Computed values

* amorphous InGaZnO4, O atom (bonded to 2 In and 2 Zn at 1.99 to 2.14 Å), defect-free, quenched sample 7: HSE06 on r2SCAN geometries (remark: such values missed their lab check; a learned potential made the glass) quadrupole coupling C_Q of ¹⁷O -2.86 MHz
* amorphous 1:1:2 indium-gallium-zinc oxide, O atom (bonded to 1 Ga and 2 Zn; 3.05 Å from the defect) at an O vacancy holding two H (charge 0; as two H on metals; the missing O was bonded to 2 In and 2 Zn; nearest metals Zn at 1.8 Å, In at 2.2 Å, In at 2.4 Å, Zn at 3.0 Å and Ga at 3.4 Å): DFT (r2SCAN) (remark: such values missed their lab check; a learned potential made the glass) quadrupole coupling C_Q of ¹⁷O 3.59 MHz, field-gradient asymmetry η 0.52